Task: estimate the AM05 result for Bi2 Sn1 Zn1 (R3m) (remark: doubtful: it includes the strain energy of another functional's geometry).
Answer: formation energy 0.1 eV per atom

Q: What does r2SCAN+D3(BJ) give for In4Sb2S3 (P-3m1)?
A: The density of states within about 0.2 eV of the Fermi level is 0.333 states/eV per atom.

Q: What does r²SCAN give for Be4 O1 Se3 (P-43m)?
A: The hole mass (harmonic mean over directions) is 0.473 m_e, the highest zone-centre vibration of the computed cell is 657.1 cm⁻¹ and the energy of mixing from BeSe and BeO in the F-43m structure is 283.3 meV/atom.

Q: What does PBEsol give for zinc-blende beryllium telluride (-2.25% strain applied along the [110] axis)?
A: The energy relative to the unstrained cell is 4.033 meV/atom and the uniaxial stress, positive in tension is -2.501 GPa.

Q: What does HSE06+D3(BJ) give for Hf2 S4 Sn1 Te2 (Cm)?
A: The calculated band gap is 0.0 eV.

Q: What does HISS give for Er3 In1 O1 (Pm-3m)?
A: The density of states within about 0.2 eV of the Fermi level is 0.592 states/eV per atom, the spin polarisation near the Fermi level is 24.03 % and the largest spin moment on one atom is 3.043 μB.

Task: estimate the MACE-MPA-0 (machine-learned potential) result for ordered Zn<sub>0.5</sub>Cd<sub>0.5</sub>SnP<sub>1.5</sub>As<sub>0.5</sub> (P1) (+2% (001) biaxial strain, out-of-plane dimension fixed).
Answer: lowest optical phonon at the zone centre (negative if imaginary) 60.47 cm⁻¹

Q: What does SevenNet-l3i5 (machine-learned potential) give for Fe2 Ge2 La1 Si4 Y1 (Amm2)?
A: The shear modulus (Hill average) is 33.56 GPa, the Young's modulus (Hill average) is 91.72 GPa, the Poisson's ratio (Hill average) is 0.366, the longitudinal speed of sound in a polycrystal is 5.235 km/s, the transverse speed of sound in a polycrystal is 2.403 km/s and the elastic Debye temperature is 313.2 K.

Q: What does HISS give for manganese disilicide (MnSi<sub>2</sub>) (P6<sub>4</sub>22)?
A: The calculated band gap is 0.0 eV.

Q: What does PET-OMat-S (machine-learned potential) give for Pt2Pd2Cd (Immm)?
A: The lowest optical phonon at the zone centre (negative if imaginary) is 61.95 cm⁻¹.

Task: estimate the r²SCAN result for Co3 Ga4 Mn1 (P4/mmm) (+1% strain applied along the [001] axis) (remark: without LO-TO splitting).
Answer: highest zone-center phonon frequency 252 cm⁻¹

Q: What does r²SCAN give for Ni2AuIn3 (Cmmm)?
A: The lattice constant a is 5.594 Å, the lattice constant b is 9.065 Å, the lattice constant c is 4.426 Å, the density is 9.750 g/cm³ and the mean distance to the nearest neighbour is 2.662 Å.